Simulation summary

With DFT-PBEsol, we obtain for Al6CoCu3Ni2 in Pm a magnetic moment of 0.02 μB per atom.

Calculations on As4Au2Sr3Zn2 in P-3m1 with PET-MAD-S 1.6 (machine-learned potential) yield an elastic constant C44 of 26.41 GPa, a Poisson's ratio (Hill average) of 0.263, a longitudinal speed of sound in a polycrystal of 3.829 km/s, a transverse speed of sound in a polycrystal of 2.170 km/s and an elastic Debye temperature of 249.2 K.

With DFT-PBEsol, we obtain for Cd4SnSTe4 in R-3m a density of states within about 0.2 eV of the Fermi level of 0.149 states/eV per atom.

Calculations on B1 InN with rev-vdW-DF2 yield a density of states within about 0.2 eV of the Fermi level of 0.114 states/eV per atom, a shear modulus (Hill average) of 98.08 GPa, a Young's modulus (Hill average) of 244.4 GPa, an elastic constant C11 of 263.2 GPa, an elastic constant C12 of 108.9 GPa and an elastic constant C44 of 115.2 GPa.

With SevenNet-0 (machine-learned potential), we obtain for Mg2KAlTe4 in I-42m (remark: doubtful: it relaxed to a cell whose proportions differ from the given one's by over 8%) a bulk modulus of 27 GPa.

Calculations on ordered Sc2Te0.75Se2.25 in C2 (under biaxial strain of +4.5% in the (010) plane) with DFT-r2SCAN yield a volume of 27.4 Å³ per atom.

With PBEsol+DMFT, we obtain for Ti3Cu4SiGe in P-6 a largest lasting moment of a d shell in the paramagnet of 0.158 μB, a largest instantaneous moment of a d shell of 1.658 μB and a mass enhancement of the quasiparticles of 1.175.

With DFT (LDA), we obtain for Fe3Ge2 in R-3m (spins parallel) a magnetic moment of 0.92 μB per atom. In the lab, Fe1.5Ge (alloy, Ni2In type, P63/mmc) shows a saturation moment per atom of 0.84 μB.

With evGW0@PBEsol, we obtain for Ba3SSe2 in P-3m1 (under biaxial strain of +2% in the (11-20) plane) a calculated band gap of 3.48 eV.

With MACE-MPA-0 (machine-learned potential), we obtain for VSnO2 in R-3m (remark: doubtful: the cell is unstable against strain in DFT) an elastic constant C44 of 37.98 GPa, a Poisson's ratio (Hill average) of 0.317, a longitudinal speed of sound in a polycrystal of 5.629 km/s, a transverse speed of sound in a polycrystal of 2.916 km/s and an elastic Debye temperature of 402.1 K.

Calculations on LaRu2Ga in Cmcm with DFT-PBEsol yield a density of 8.788 g/cm³, a mean distance to the nearest neighbour of 2.591 Å, a lattice constant a of 4.327 Å, a lattice constant b of 16.65 Å, a lattice constant c of 4.309 Å and a mean distance from the Ga site to its 5 nearest neighbours of 2.488 Å.

Calculations on AgSe2Y in C2/m (at the lattice parameters of YAgS2) with DFT (LDA) yield a calculated band gap of 1.26 eV.

Calculations on Ir3Mn in I4/mmm (↑↑↓ spin order) with DFT-HSE06 yield a density of states within about 0.4 eV of the Fermi level of 0.519 states/eV per atom, a spin polarisation near the Fermi level of 6.62 % and a largest spin moment on one atom of 3.936 μB.

Calculations on Ru4NiGe5 in C2/m with DFT-PBEsol yield a mean distance from the Ge site to its 14 nearest neighbours of 2.763 Å.

Calculations on CrPt6W in P-6m2 with DFT-PBEsol (remark: doubtful: two programs disagree under PBEsol) yield a density of states within about 0.2 eV of the Fermi level of 1.069 states/eV per atom.

With rSCAN, we obtain for Pb3Ti5 in P63/mcm (ε_[0001] = -1.2%, uniaxial) a density of states within about 0.4 eV of the Fermi level of 0.948 states/eV per atom.

Calculations on B3N in Cmmm with r2SCAN+rVV10 yield a density of 1.313 g/cm³, a mean distance to the nearest neighbour of 1.498 Å, a lattice constant a of 5.904 Å, a lattice constant b of 5.986 Å, a lattice constant c of 6.646 Å and a mean distance from the B site to its 3 nearest neighbours of 1.648 Å.

Calculations on CaIr2Pb7 in I4/mmm with MS-PBEl yield a calculated band gap of 0.00 eV.

With DFT-r2SCAN, we obtain for Y3Rh2AuIn3 in P-62m a formation energy of -0.84 eV per atom.

With rVV10, we obtain for AsCaRu in P4/nmm (at the lattice parameters of BaRuAs) a mean distance to the nearest neighbour of 2.733 Å and a mean distance from the Ca site to its 8 nearest neighbours of 3.165 Å.

Calculations on C6H14N4O4S2 in P-1 (at 0.5 GPa) with evGW0@r2SCAN yield a calculated smallest direct gap of 6.070 eV.

Calculations on Hf3O8Sn in R-3m (P = 15 GPa) with WC yield a calculated smallest direct gap of 3.214 eV.

With r2SCAN-L, we obtain for MgSiCl6 in R-3 a calculated band gap of 3.38 eV.

With DFT-PBEsol, we obtain for Pb2SnSTe2 in I4/mmm a volume of 30.5 Å³ per atom.

Calculations on Al3BaCu6Eu2 in C2/m (under biaxial strain of +3.6% in the (010) plane) with DFT-PBEsol (remark: doubtful) yield an energy relative to the unstrained cell of 17.87 meV/atom.

With PBEsol+SOC, we obtain for Mn3Pt in Pm-3m (remark: not the ground state) a magnetic moment of 0.42 μB per atom.

With DFT-PBEsol, we obtain for LiBi4Nb3O14 in C2/c (+1.5% shear strain between [001] and [010]) an electron effective mass of 1.23 electron masses.

With SevenNet-l3i5 (machine-learned potential), we obtain for W3ReO12 in I4mm (remark: doubtful) a bulk modulus of 230 GPa.

Calculations on Li2MgNi3H9 in P-3m1 (-1.5% biaxial strain in the (0001) plane) with TM yield a density of states within about 0.4 eV of the Fermi level of 0.138 states/eV per atom.

Calculations on VPt3Se6Te2 in P3m1 with DFT-r2SCAN (remark: doubtful: the cells may differ in a second way, such as a distortion that only some of them made, so their differences needn't come from the stated change) yield a density of states within about 0.4 eV of the Fermi level of 0.397 states/eV per atom.

Calculations on Ni7Pt3 in Amm2 with DFT-r2SCAN yield a density of 13.62 g/cm³, a mean distance to the nearest neighbour of 2.522 Å, a lattice constant a of 3.644 Å, a lattice constant b of 3.643 Å, a lattice constant c of 18.30 Å and a mean distance from the Ni site to its 12 nearest neighbours of 2.567 Å.

Calculations on C4H4Cl2HgN2 in C2/c with rVV10 yield a bulk modulus of 18 GPa.